YBi7Au4O18 (P1) / r²SCAN / enthalpy of formation: -1.2 eV/atom
CuMnO2 (C2/m) / r2SCAN+U / shear modulus μ: 45 GPa / E: 122 GPa
BaSr2PbTe4 (Cmmm) / r²SCAN / shear modulus μ: 21 GPa / E: 53 GPa
Al6WO12 (P1), (1 0 0) facet / r²SCAN (remark: may be polar) / surface energy σ: 1.6 J m⁻²
SrGaSn (P-6m2) / DFT-LDA / net magnetic moment μ: 0.0 Bohr magnetons per atom
Sc4MgB4ON2 (R-3m) / r²SCAN / shear modulus μ: 131 GPa / E: 318 GPa
Cs2LuGaO4 (P1) / r2SCANh / cell volume per atom: 22 Å3/atom
VF2 (Pbca) / HSE / computed smallest direct gap: 3.98 eV